Simulation summary

[PBEsol] Ba2BiSbO6 (C2/m): lowest optical phonon frequency at Γ (imaginary shown as negative) = 53.96 cm-1, average high-frequency dielectric constant = 5.519, long-wavelength refractive index n_∞ averaged over polarisation directions = 2.349